Computed values

* Sc$_{4}$IrZn$_{2}$Al [R$\bar{3}$m]: r2SCAN meta-GGA ω$_{p}$ 3.09 eV, v$_{F}$,rms 3.43 ×10⁵ m/s, ρλ 19.4 ×10⁻¹⁶ Ω m², minimum plasma frequency 2.93 eV, maximum plasma frequency 3.17 eV, best-axis ρλ 18.7 ×10⁻¹⁶ Ω m²
* La$_{2}$Au$_{3}$ZnSi$_{4}$ [P$\bar{4}$m2]: r2SCAN meta-GGA ω$_{p}$ 3.74 eV, v$_{F}$,rms 7.31 ×10⁵ m/s, ρλ 27.1 ×10⁻¹⁶ Ω m², minimum plasma frequency 2.73 eV, maximum plasma frequency 4.15 eV, best-axis ρλ 22.2 ×10⁻¹⁶ Ω m²
* Pd$_{9}$AlSn$_{2}$ [P4/mmm]: r2SCAN meta-GGA ω$_{p}$ 3.48 eV, v$_{F}$,rms 3.36 ×10⁵ m/s, ρλ 16.0 ×10⁻¹⁶ Ω m², minimum plasma frequency 3.29 eV, maximum plasma frequency 3.57 eV, best-axis ρλ 15.8 ×10⁻¹⁶ Ω m²
* Ba$_{7}$In$_{4}$ [P$\bar{6}$m2]: r2SCAN meta-GGA ω$_{p}$ 1.15 eV, v$_{F}$,rms 1.92 ×10⁵ m/s, ρλ 76.1 ×10⁻¹⁶ Ω m², minimum plasma frequency 0.85 eV, maximum plasma frequency 1.59 eV, best-axis ρλ 41.0 ×10⁻¹⁶ Ω m²
* DyZn2 [Imma]: r2SCAN meta-GGA ω$_{p}$ 4.19 eV, v$_{F}$,rms 4.99 ×10⁵ m/s, ρλ 14.8 ×10⁻¹⁶ Ω m², minimum plasma frequency 3.79 eV, maximum plasma frequency 4.82 eV, best-axis ρλ 12.7 ×10⁻¹⁶ Ω m²
* Sr$_{3}$Ag$_{8}$ [Immm]: r2SCAN meta-GGA ω$_{p}$ 4.51 eV, v$_{F}$,rms 7.54 ×10⁵ m/s, ρλ 19.4 ×10⁻¹⁶ Ω m², minimum plasma frequency 3.73 eV, maximum plasma frequency 4.99 eV, best-axis ρλ 15.8 ×10⁻¹⁶ Ω m²
* YCu$_{3}$Al$_{2}$ [P6/mmm]: r2SCAN meta-GGA ω$_{p}$ 5.35 eV, v$_{F}$,rms 6.32 ×10⁵ m/s, ρλ 11.4 ×10⁻¹⁶ Ω m², minimum plasma frequency 5.09 eV, maximum plasma frequency 5.82 eV, best-axis ρλ 10.4 ×10⁻¹⁶ Ω m²
* LaIr$_{6}$Ge$_{6}$ [P6/mmm]: r2SCAN meta-GGA ω$_{p}$ 4.46 eV, v$_{F}$,rms 7.10 ×10⁵ m/s, ρλ 20.1 ×10⁻¹⁶ Ω m², minimum plasma frequency 2.07 eV, maximum plasma frequency 7.14 eV, best-axis ρλ 8.56 ×10⁻¹⁶ Ω m²